Calculated properties

With DFT-r2SCAN, we obtain for an In atom (bonded to 5 O; to 6 O without the defect; 2.49 Å from the defect) at an O vacancy holding one H (charge -1; as H on metal; the missing O was bonded to 1 In, 1 Ga and 2 Zn; nearest metals Ga at 1.7 Å, Zn at 2.1 Å, In at 2.5 Å, Zn at 2.9 Å and Zn at 3.5 Å) in amorphous mixed oxide of indium, gallium and zinc in the atomic proportions 4:2:3 (remark: not checked against measurements; a learned potential made the glass; it may ionize in a larger cell; metals trap two of the electrons, and in HSE06 such forms are almost never as stable as charge +1; without the cell's charged background, about 0.2 eV higher per unit of positive charge; with the core hole its sign may differ) an initial-state In 1s binding-energy shift (relative to its element's mean in the defect-free film) of 0.11 eV and an initial-state In 1s binding-energy shift (relative to the same atom without the defect) of 0.19 eV. Calculations on an In atom (bonded to 5 O; to 6 O without the defect; 2.33 Å from the defect) at an O vacancy holding one H (charge +1; as H on metal; the missing O was bonded to 1 In, 1 Ga and 2 Zn; nearest metals Ga at 1.9 Å, In at 2.3 Å, Zn at 2.6 Å, Zn at 3.1 Å and In at 3.6 Å) in amorphous InGaZnO4 with DFT-r2SCAN (remark: not checked against measurements; a learned potential made the glass; includes a lasting rearrangement of the glass; without the cell's charged background, about 0.2 eV higher per unit of positive charge; with the core hole its sign may differ) yield an initial-state In 1s binding-energy shift (relative to its element's mean in the defect-free film) of 0.28 eV and an initial-state In 1s binding-energy shift (relative to the same atom without the defect) of 0.14 eV. Calculations on an In atom (bonded to 5 O; 3.75 Å from the defect) at interstitial H (charge -1; as H on metal; nearest metals Zn at 1.6 Å, Ga at 1.8 Å, In at 3.0 Å, In at 3.2 Å and Zn at 3.3 Å) in amorphous In-Ga-Zn oxide (In:Ga:Zn = 2:1:1) with DFT-r2SCAN (remark: not checked against measurements; a learned potential made the glass; usually not the lowest form at this charge; without the cell's charged background, about 0.2 eV higher per unit of positive charge; with the core hole its sign may differ) yield an initial-state In 1s binding-energy shift (relative to its element's mean in the defect-free film) of 0.56 eV and an initial-state In 1s binding-energy shift (relative to the same atom without the defect) of -0.01 eV. With DFT-r2SCAN, we obtain for an In atom (neighbours O at 2.06, 2.06, 2.08 and 2.10 Å; nearest metal Ga at 3.09 Å; 3.54 Å from the defect) at an O vacancy (charge +2; the missing O was bonded to 4 In; nearest metals In at 2.0 Å, In at 2.2 Å, In at 2.5 Å, Ga at 3.2 Å and In at 3.5 Å) in amorphous In-Ga oxide (In:Ga = 1:2) (remark: not checked against measurements; a learned potential made the glass; includes a lasting rearrangement of the glass; without the cell's charged background, about 0.2 eV higher per unit of positive charge; with the core hole its sign may differ) an initial-state In 1s binding-energy shift (relative to its element's mean in the defect-free film) of 0.44 eV and an initial-state In 1s binding-energy shift (relative to the same atom without the defect) of 0.59 eV. Calculations on an In atom (bonded to 6 O; 3.64 Å from the defect) at interstitial H (charge -1; as a hydroxyl; nearest metals Zn at 2.3 Å, Ga at 2.4 Å, In at 2.6 Å, In at 2.6 Å and In at 2.9 Å) in amorphous In-Ga-Zn oxide (In:Ga:Zn = 10:1:1) with DFT-r2SCAN (remark: not checked against measurements; a learned potential made the glass; it may ionize in a larger cell; metals trap two of the electrons, and in HSE06 such forms are almost never as stable as charge +1; includes a lasting rearrangement of the glass; without the cell's charged background, about 0.2 eV higher per unit of positive charge; with the core hole its sign may differ) yield an initial-state In 1s binding-energy shift (relative to its element's mean in the defect-free film) of 0.00 eV and an initial-state In 1s binding-energy shift (relative to the same atom without the defect) of 0.29 eV. With DFT-r2SCAN, we obtain for an In atom (bonded to 5 O; 3.27 Å from the defect) at interstitial H (charge -1; as a hydroxyl; nearest metals Zn at 2.5 Å, In at 2.7 Å, Zn at 2.7 Å, In at 3.0 Å and Ga at 3.1 Å) in amorphous mixed oxide of indium, gallium and zinc in the atomic proportions 2:2:1 (remark: not checked against measurements; a learned potential made the glass; metals trap two of the electrons, and in HSE06 such forms are almost never as stable as charge +1; without the cell's charged background, about 0.2 eV higher per unit of positive charge; with the core hole its sign may differ) an initial-state In 1s binding-energy shift (relative to its element's mean in the defect-free film) of 0.14 eV and an initial-state In 1s binding-energy shift (relative to the same atom without the defect) of 0.04 eV. Calculations on an In atom (bonded to 5 O; to 6 O without the defect; 2.15 Å from the defect) at an O vacancy (charge 0; the missing O was bonded to 3 In and 1 Zn; nearest metals Zn at 1.9 Å, In at 2.0 Å, In at 2.1 Å, In at 2.3 Å and In at 3.7 Å) in amorphous mixed oxide of indium, gallium and zinc in the atomic proportions 4:1:1 with DFT-r2SCAN (remark: not checked against measurements; a learned potential made the glass; it may ionize in a larger cell; with the core hole its sign may differ) yield an initial-state In 1s binding-energy shift (relative to its element's mean in the defect-free film) of -0.25 eV and an initial-state In 1s binding-energy shift (relative to the same atom without the defect) of 0.55 eV. Calculations on an In atom (bonded to 5 O; 2.95 Å from the defect) at interstitial H (charge -1; as H on metal; nearest metals Ga at 1.6 Å, In at 1.9 Å, Ga at 2.7 Å, In at 2.9 Å and Ga at 3.0 Å) in In-Ga-O in the amorphous phase (In:Ga at. ratio 1:1) with DFT-r2SCAN (remark: not checked against measurements; a learned potential made the glass; usually not the lowest form at this charge; without the cell's charged background, about 0.2 eV higher per unit of positive charge; with the core hole its sign may differ) yield an initial-state In 1s binding-energy shift (relative to its element's mean in the defect-free film) of -0.06 eV and an initial-state In 1s binding-energy shift (relative to the same atom without the defect) of 0.08 eV. Calculations on an In atom (bonded to 5 O; to 6 O without the defect; 3.97 Å from the defect) at interstitial H (charge -1; as H on metal; nearest metals In at 1.9 Å, In at 2.0 Å, In at 2.8 Å, In at 2.8 Å and In at 3.1 Å) in In2O3 (amorphous) with DFT-r2SCAN (remark: not checked against measurements; a learned potential made the glass; usually not the lowest form at this charge; includes a lasting rearrangement of the glass; without the cell's charged background, about 0.2 eV higher per unit of positive charge; with the core hole its sign may differ) yield an initial-state In 1s binding-energy shift (relative to its element's mean in the defect-free film) of -0.22 eV and an initial-state In 1s binding-energy shift (relative to the same atom without the defect) of -0.32 eV. With DFT-r2SCAN, we obtain for an In atom (bonded to 5 O; 3.18 Å from the defect) at an O vacancy holding one H (charge +1; as H on metal; the missing O was bonded to 2 Ga and 1 Zn; nearest metals Ga at 1.7 Å, Ga at 1.9 Å, Zn at 2.0 Å, In at 3.2 Å and Zn at 3.4 Å) in amorphous mixed oxide of indium, gallium and zinc in the atomic proportions 1:1:2 (remark: not checked against measurements; a learned potential made the glass; without the cell's charged background, about 0.2 eV higher per unit of positive charge; with the core hole its sign may differ) an initial-state In 1s binding-energy shift (relative to its element's mean in the defect-free film) of 0.05 eV and an initial-state In 1s binding-energy shift (relative to the same atom without the defect) of 0.00 eV. Calculations on an In atom (bonded to 5 O; to 4 O without the defect; 3.46 Å from the defect) at interstitial H (charge -1; as H on metal; nearest metals In at 1.9 Å, In at 2.0 Å, In at 2.4 Å, Ga at 2.7 Å and Ga at 3.2 Å) in In-Ga-O in the amorphous phase (In:Ga at. ratio 2:1) with DFT-r2SCAN (remark: not checked against measurements; a learned potential made the glass; usually not the lowest form at this charge; without the cell's charged background, about 0.2 eV higher per unit of positive charge; with the core hole its sign may differ) yield an initial-state In 1s binding-energy shift (relative to its element's mean in the defect-free film) of -0.13 eV and an initial-state In 1s binding-energy shift (relative to the same atom without the defect) of -0.27 eV. With DFT-r2SCAN, we obtain for an In atom (bonded to 6 O; 2.66 Å from the defect) at an O vacancy holding one H (charge -1; as H on metal; the missing O was bonded to 2 In and 2 Zn; nearest metals Zn at 1.8 Å, In at 2.0 Å, Zn at 2.3 Å, In at 2.7 Å and In at 3.7 Å) in amorphous mixed oxide of indium, gallium and zinc in the atomic proportions 5:1:6 (remark: not checked against measurements; a learned potential made the glass; it may ionize in a larger cell; metals trap two of the electrons, and in HSE06 such forms are almost never as stable as charge +1; without the cell's charged background, about 0.2 eV higher per unit of positive charge; with the core hole its sign may differ) an initial-state In 1s binding-energy shift (relative to its element's mean in the defect-free film) of 0.03 eV and an initial-state In 1s binding-energy shift (relative to the same atom without the defect) of -0.01 eV. Calculations on an In atom (bonded to 5 O; 3.88 Å from the defect) at an O vacancy (charge +2; the missing O was bonded to 3 In; nearest metals In at 2.2 Å, In at 2.3 Å, In at 2.3 Å, In at 3.6 Å and In at 3.6 Å) in In-Ga-O in the amorphous phase (In:Ga at. ratio 3:1) with DFT-r2SCAN (remark: not checked against measurements; a learned potential made the glass; without the cell's charged background, about 0.2 eV higher per unit of positive charge; with the core hole its sign may differ) yield an initial-state In 1s binding-energy shift (relative to its element's mean in the defect-free film) of 0.47 eV and an initial-state In 1s binding-energy shift (relative to the same atom without the defect) of 0.41 eV. Calculations on an In atom (bonded to 6 O; 2.66 Å from the defect) at an O vacancy (charge 0; the missing O was bonded to 3 In and 1 Zn; nearest metals Zn at 1.5 Å, In at 2.0 Å, In at 2.4 Å, In at 2.7 Å and In at 3.4 Å) in amorphous mixed oxide of indium, gallium and zinc in the atomic proportions 3:1:2 with DFT-r2SCAN (remark: not checked against measurements; a learned potential made the glass; includes a lasting rearrangement of the glass; with the core hole its sign may differ) yield an initial-state In 1s binding-energy shift (relative to its element's mean in the defect-free film) of -0.20 eV and an initial-state In 1s binding-energy shift (relative to the same atom without the defect) of -0.22 eV. With DFT-r2SCAN, we obtain for an In atom (bonded to 5 O; to 6 O without the defect; 3.75 Å from the defect) at an O vacancy holding two H (charge +2; as one H on metal and a hydroxyl; the missing O was bonded to 3 In and 1 Ga; nearest metals Ga at 1.7 Å, In at 2.3 Å, In at 2.6 Å, In at 2.9 Å and In at 3.3 Å) in amorphous mixed oxide of indium, gallium and zinc in the atomic proportions 3:1:1 (remark: not checked against measurements; a learned potential made the glass; without the cell's charged background, about 0.2 eV higher per unit of positive charge; with the core hole its sign may differ) an initial-state In 1s binding-energy shift (relative to its element's mean in the defect-free film) of 0.05 eV and an initial-state In 1s binding-energy shift (relative to the same atom without the defect) of -0.17 eV.